Li2AuGa (F-43m, No. 216), (001) top surface, current along [110], single crystal with fully diffuse surfaces by r²SCAN + a Boltzmann size-effect model (remark: not checked against measurements; its bulk resistivity comes from a calculation that missed its lab check) -> thin-film resistivity at 295 K and 5 nm thickness 17.8 μΩ·cm, thin-film resistivity at 295 K and 10 nm thickness 13.3 μΩ·cm, thin-film resistivity at 295 K and 20 nm thickness 10.8 μΩ·cm
Co segregated to the (21-31) twin boundary of hcp Ru, one solute atom per 0.93 nm² by r2SCAN (remark: this method missed its lab check) -> solute segregation energy to the lowest-energy site from a substitutional site in bulk Ru (negative if bound) -0.51 eV
RuAl (Pm-3m, No. 221), (2 -1 1) face, unreconstructed, vicinal to Al-ended (100), lowest-energy edge termination in PBEsol at midway chemical potentials, whose least coordinated atom is Al with 6 neighbours, stoichiometric by r²SCAN+rVV10 on rescaled PBEsol geometries (remark: not checked against measurements) -> work function 4.4 eV
HfZrO4 (Pc), C on O's site next to a vacancy of O, polar orthorhombic phase, Hf and Zr in alternate (001) planes, charge -1, spin 1/2, on the O site with 1 Hf and 2 Zr at a mean 2.11 Å and the O site with 2 Hf and 2 Zr at a mean 2.19 Å, about C1 symmetry, nucleus: Zr with 6 O at 2.11 to 2.23 Å, with the most spin by HSE06 (remark: this charge is never the stable one) -> ⁹¹Zr quadrupole coupling constant C_Q -48.7 MHz, η_EFG 0.57, N↑ − N↓ in the atom's Voronoi cell 0.353 electrons, l = 0 projected spin population in the atom's PAW sphere 0.040 electrons, spin-up minus spin-down p occupation in the atom's PAW sphere 0.009 electrons, d-orbital spin population in the atom's PAW sphere 0.124 electrons
α-quartz SiO2(0001) with 9.7 geminal silanols per nm², etch step (*O)SiF3 + HCl(g) + H2O(g) → *OH + H2O(g) + SiClF3(g) (HCl breaking the last Si-O back bond, with H2O as the proton's relay; once the site has reacted with 1 HF), 1.44 nm² cell by HSE06-D3(BJ)//r²SCAN+rVV10 with a ωB97M-V cluster correction (remark: not checked against measurements; a proton is already shared or passed in the adsorbed state) -> E_coads (both molecules before reaction, negative when bound) -0.85 eV
Ir(111) surface step from IrO(acac)* to Ir(acac)* + O*, acac: acetylacetonate by rev-vdW-DF2 -> iridium-oxygen distance in the activated complex (bond being broken) 2.52 Å, magnitude of the imaginary vibrational wavenumber at the saddle point, slab kept rigid 166 1/cm, net charge on the adsorbate at the saddle point (Bader partitioning) -0.53 e, ZPE correction to E_a,fwd -0.02 eV
short-circuited Mo(110)/Hf0.5Zr0.5O2(001)/Mo(110) capacitor with a polar Pca2_1 film, 8 cation planes thick, ordered alloy, bcc Mo strained to fit the film, abrupt single-domain model, polarization counted from cubic fluorite, polarized from bottom to top, with one O vacancy between cation planes 1 and 2 from the bottom, on a site that is threefold in the bulk, one per 79 Å², neutral cell by PBEsol on r²SCAN+rVV10 geometries (remark: not checked against measurements) -> vacancy formation energy E_f (O2 reference at 0 K, no correction) 5.48 eV
F-covered W(110) (8.0 F atoms per nm² on the terrace), etch step *WOF2 + *F → WOF3(g) (the W is an adatom, and takes F from the terrace), 1.13 nm² cell by transition-state theory on r²SCAN+rVV10 (remark: not checked against measurements; a higher saddle may lie on the way; the products lie above the transition state; the saddle may be that of another motion) -> log10 k for crossing the barrier at 25 °C (k in s⁻¹) 1.5, log10 k for crossing the barrier at 250 °C (k in s⁻¹) 6.7, log10 k for crossing the barrier at 600 °C (k in s⁻¹) 9.5
amorphous Ni60Nb40 with one added Cu atom, relaxed from the largest voids, mean over sites by r2SCAN (remark: this method missed its lab check; a learned potential made the glass; other atoms move most in some hops; single hops understate the barrier to diffusion) -> activation energy of the lowest-barrier elementary jump 1.22 eV
rutile TiO2 codoped with 1 Zn_Ti and 1 W_Ti per 8 f.u., lowest arrangement found, stress-free, space group Cm, the ideal rutile cell's axes a ≤ b, single domain at 0 K and fixed strain by r²SCAN+rVV10 with PBEsol's Born charges and ε∞ (remark: this method missed its lab check; a very soft mode makes the permittivity uncertain along one axis; functionals give different space groups; the cell is polar, so this may be a frozen ferroelectric's response; undoped rutile TiO2 comes out much too soft) -> avg. static dielectric constant κ 164, static relative permittivity along the a axis 210, static relative permittivity along the b axis 210, static dielectric constant along c 72.7
OsSi (Pm-3m), averaged over orientations, single crystal with fully diffuse surfaces by RPBE + a Boltzmann size-effect model (remark: not checked against measurements; its bulk resistivity comes from a calculation that missed its lab check) -> thin-film resistivity at 295 K and 5 nm thickness 19.0 μΩ·cm, thin-film resistivity at 295 K and 10 nm thickness 12.7 μΩ·cm, thin-film resistivity at 295 K and 20 nm thickness 9.03 μΩ·cm, thin-film resistivity at 295 K and 50 nm thickness 6.55 μΩ·cm
gas-phase reaction YCl2I → YCl2 + I by CCSD(T)//PBE0-D3(BJ) (remark: not checked against measurements) -> reaction enthalpy for bond cleavage at 298 K 373.1 kJ mol⁻¹
the gas-phase dissociative ionization e⁻ + AlH2(iBu) → AlH2⁺ + iBu + 2 e⁻ by PBE0-D3(BJ)//ωB97X-D3(BJ) (remark: not checked against measurements) -> 0 K thermochemical limit for the reaction 10.37 eV
β-SiC, Cd on the Si site, charge +1, 3 unpaired electrons, no free-carrier scattering, 1e20 defects/cm³, 300 K, relaxation-time approximation by HSE06 (partly with r²SCAN force constants) + T-matrix and Boltzmann transport (remark: the same calculation in r2SCAN missed its lab check on dopants that give free carriers; the defect's scattering is probably a little low; leaves out scattering by the defect's spin or reorientation; may not be converged in the phonon mesh; from a small supercell, whose images affect the defect strongly) -> phonon frequency at 50% cumulative lattice thermal conductivity 2.8 THz, MFP at the 50% point of the phonon thermal conductivity accumulation function 300 nm
clean (110) surface of molybdenum, band of the symmetric N-H stretch of NH2 bonded to two Mo (one mode per cell) at the reacting site after the step NH3 → NH2* + H* (NH3 dissociates at a bond to H), 1.1 nm² cell by PBEsol (remark: such values missed their lab check in r2SCAN+rVV10; the product may have lower forms) -> ω_harm 3327 1/cm
bare MgO(100), Cl atom (bonded to Si, and to Mg of the surface; Cl-Si 2.27 Å, Cl-surface Mg 2.55 Å; one of 2 alike) of intact adsorbed Si2Cl6, coverage 0.71 per nm² by r²SCAN ΔSCF on r²SCAN+rVV10 geometries (remark: its lab check passed, but had no case like this; a bond of the surface opens) -> BE(Cl 2p3/2) relative to E_vac of the surface prior to adsorption (single-line experimental calibration) 203.34 eV
gaseous InMe3(NH3), name: amminetrimethylindium by B2GP-PLYP-D3(BJ)//ωB97X-D3(BJ) (remark: not checked against measurements) -> vertical ionization potential 8.35 eV, adiabatic ionization potential 7.37 eV
H-terminated Si(100)-(2×1) (one H per dimer atom) vs. a-SiO2 (4.1 OH/nm²), initial uptake of (benzene)(1,3-cyclohexadiene)ruthenium with no inhibitor, precursor at 10 Pa by transition-state theory on rev-vdW-DF2//r²SCAN+rVV10 (no better than guessing on published processes) (remark: this method missed its lab check on sticking probabilities; first steps on ideal surfaces, not a film's selectivity; one patch of a glass that a learned potential made; the limits are for a further step that takes 1 s or no time; the slab has a lower form; this approach missed its lab check on selectivity; uptake on H-terminated Si may be too low; uptake on SiO2 may be too low) -> lower limit on log10 of the uptake rate on H-terminated Si normalized to that on SiO2 at 150 °C -11.7, lower limit on log10 of the uptake rate on H-terminated Si normalized to that on SiO2 at 250 °C -11.8, lower limit on log10 of the uptake rate on H-terminated Si normalized to that on SiO2 at 350 °C -9.8, upper limit of the log10 uptake rate ratio, H-terminated Si vs. SiO2, at 150 °C -3.3, upper limit of the log10 uptake rate ratio, H-terminated Si vs. SiO2, at 250 °C 0.1, upper limit of the log10 uptake rate ratio, H-terminated Si vs. SiO2, at 350 °C 2.4
non-crystalline Si3N4 with 4.3 surface NH2 and 4.3 surface NH per square nanometer, reaction [C8H17O3P]H* + RuO4 → [C8H17O3P]ORuO2(OH)* at a full inhibitor layer of octylphosphonic acid (bound by OctPO3H2 + NH2* → PC8H18O3* + NH3; 4.3 per nm²), less one molecule per cell,, 1.16 nm² cell, gas at 10 Pa by transition-state theory on r²SCAN+rVV10 (remark: not checked against measurements; an unconfirmed saddle; its edge-sharing tetrahedra may be unusually reactive; one patch of a glass that a learned potential made; the reference layer relaxed to a lower form; the slab has a lower form; with estimated vibrations) -> log10 of the net turnover frequency in s⁻¹ at 150 °C, neglecting competing reactions -6.5, log10 of the net turnover frequency in s⁻¹ at 250 °C, neglecting competing reactions -5.2, log10 of the net turnover frequency in s⁻¹ at 350 °C, neglecting competing reactions -4.3
gas-phase reaction CHF3 → CHF2 + F by CCSD(T)//PBE0-D3(BJ) -> reaction enthalpy for bond cleavage at 298 K 527.9 kJ mol⁻¹
β-Ta2H by rev-vdW-DF2 (remark: not checked against measurements) -> formation free energy at 200 °C including harmonic vibrational contributions, with solid Ta and H2 gas at 1 bar as reference states -0.010 eV per atom, formation free energy at 300 °C including harmonic vibrational contributions, with solid Ta and H2 gas at 1 bar as reference states 0.017 eV per atom, formation free energy at 400 °C including harmonic vibrational contributions, with solid Ta and H2 gas at 1 bar as reference states 0.044 eV per atom
gaseous SiF4(NHMe2)⁺, doublet, in loosely held pieces, cation of: (dimethylamine)tetrafluorosilicon by ωB97X-D3(BJ) -> distance between the closest pair of silicon and fluorine atoms 1.558 Å, r(Si-N) 4.499 Å
surface decomposition of CH3NH* to CH3N* + H* on the Si termination of TiSi2(111) in the C54 phase by rev-vdW-DF2 -> nitrogen-hydrogen distance in the activated complex (bond being broken) 1.48 Å, magnitude of the imaginary vibrational wavenumber at the saddle point, slab kept rigid 1315 1/cm, net charge on the adsorbate at the saddle point (Bader partitioning) -1.23 e, ZPE correction to E_a,fwd -0.20 eV
the gas-phase dissociative ionization e⁻ + BHBr → BH⁺ + Br + 2 e⁻ by B2GP-PLYP-D3(BJ)//ωB97X-D3(BJ) (remark: not checked against measurements) -> 0 K thermochemical limit for the reaction 13.23 eV